(100)-oriented orthorhombic GeSi₃ surface in Fmm2, No. 42, 5.8 Å film, hydrogen-capped
functional: PBEsol
electron affinity (EA): 3.48 eV

hexagonal SiC in P-6m2, No. 187, two-dimensional structure, 4 layers
functional: rev-vdW-DF2
cleavage energy: 0.47 J/m^2